DFT results

## cubic intermetallic Zr2MoRu [No. 225]
PBEsol results
remark: without LO-TO splitting
highest-frequency Γ mode without LO–TO splitting: 209 cm-1

## delta-AuSn [P63/mmc], +0.5% uniaxial strain along [11-20]
LDA (VWN) results
calculated Eg: 0.00 eV
observed: unstrained AuSn (B8_1, P63/mmc): band gap = 0 eV (a metal, no gap)